r2SCAN+rVV10 predicts that the Sb_Mg defect in MgZnSe2 (magnesium zinc selenide) (P-4m2) (atomically ordered alloy) has a distance between Sb and its nearest neighbor Se in the -1 charge state of 2.74 Å and an off-center displacement of Sb (charge state -1) of 0.89 Å.